Task: estimate the r²SCAN+rVV10 result for the reaction O-H* + In(acac)3 → O-In(acac)2* + Hacac (first ligand exchange) on hydroxylated wurtzite ZnO(0001), with 5.6 bridging OH per nm² (1.08 nm² cell) (remark: the polar slab has an unscreened field).
Answer: d(In-O) of the new bond, product 1.99 Å